Calculated properties

Crystal & Space group & Method & Density of states within about 0.2 eV of the Fermi level [states/eV per atom] \\
\hline
Hf$_{2}$Pt$_{3}$ & I4/mmm, no. 139 & OFR2 & 0.436 \\